Computed values

Calculations on the magnesium cadmium mercury sulfide MgCdHg₂S₄ in Cm with DFT-HSE06 yield a theoretical band gap of 1.46 eV.

Calculations on CuAu₂Ag₆Sn₃ intermetallic in C2/m with DFT-PBEsol yield a theoretical band gap of 0.00 eV.

With HSEsol, we obtain for half-Heusler ScAuSn in F-43m (-2% uniaxial strain along [001]) a theoretical band gap of 0.19 eV.

Calculations on K4STe in R-3m with DFT (LDA) yield a theoretical band gap of 1.75 eV.

Calculations on CsLi₂SbBr₆ in R-3 with SCAN0 yield a theoretical band gap of 4.53 eV.

Calculations on TiRh₂In intermetallic in Fm-3m with PBEsol+D3(BJ)-ATM yield a theoretical band gap of 0.00 eV.

Calculations on ZnMnSn intermetallic in P4/nmm with DFT-HSE06 (remark: not the ground state) yield a theoretical band gap of 0.00 eV.

With OFR2, we obtain for the zirconium titanium telluride ZrTi₃Te₈ in R-3m (uniaxially strained by -1% along [1-100]) a theoretical band gap of 0.00 eV.

With vdW-DF3-opt2, we obtain for IrOI₂ in Immm a theoretical band gap of 0.00 eV.

With DD-RSH-CAM, we obtain for YScGe₂O₇ in C2 a theoretical band gap of 7.87 eV.

Calculations on MnFeAl₂ intermetallic in Fm-3m with DFT-PBEsol yield a theoretical band gap of 0.00 eV.

With HISS, we obtain for CdZn₂STe₂ in C222 a theoretical band gap of 1.06 eV.

With evGW@r²SCAN, we obtain for the gold aluminum sulfide AuAlS₂ in P4₂/m a theoretical band gap of 4.66 eV.

With HSEsol, we obtain for the ruthenium platinum phosphide RuPtP in F-43m a theoretical band gap of 0.00 eV.

Calculations on Cd₅PbS₄Se₂ in P3m1 with B3PW91 yield a theoretical band gap of 2.18 eV.

Calculations on the lanthanum scandium indium nitride La₂ScInN in P4/mmm with HISS yield a theoretical band gap of 0.00 eV.